Crystal & Case & Method & Remark & Shortest bond length O-Al [Å] & Longest bond length O-Al [Å] & Bond length O-Zn (to the adsorbate) [Å] \\
\hline
pristine α-Al$_{2}$O$_{3}$(0001) & surface O atom (bonded to 3 Al, and to Zn of the adsorbate; 0.2 Å below the adsorbate-free surface's top heavy atom; one of 3 alike) beside reacted ZnEt2 (split into C2H5Zn (on O) and C2H5 (on Al)), surface coverage 0.73 nm⁻² & r2SCAN+rVV10 & other products may be lower & 1.73 & 1.97 & 2.15 \\